orthorhombic ordered W0.5Mo0.5N (space group Pmma, No. 51), +2% uniaxial strain along [010] | DFT-LDA | electronic density of states near the Fermi level (within about 0.2 eV): 0.424 states/eV per atom
hexagonal ordered Hf0.5Zr0.5N (space group P-6m2, No. 187) | TPSS | electronic density of states near the Fermi level (within about 0.2 eV): 0.268 states/eV per atom
monoclinic Pd2GeBi (space group Cm, No. 8), at 5 GPa | RPBE | electronic density of states near the Fermi level (within about 0.2 eV): 0.332 states/eV per atom
hexagonal ReNbSe4 (space group P-6m2, No. 187) | PBE+D3(BJ) | electronic density of states near the Fermi level (within about 0.2 eV): 0.752 states/eV per atom